First-principles data

[r²SCAN+D3(BJ)] Cd4Hg3S5Se2 in Cm, monoclinic, phosphorus substituting for sulfur (P_S) (site 4 of 5), on 1 of 15 sublattice sites (remark: doubtful: it includes the strain energy of another functional's geometry): energy of substitution = 1.75 eV
[DFT-PBEsol] Pd6Sn2Si, (10-10) slab, approximately 12 Å thick, indexed in the ordered unit cell, with Ag on the outermost Pd sites: WF = 4.47 eV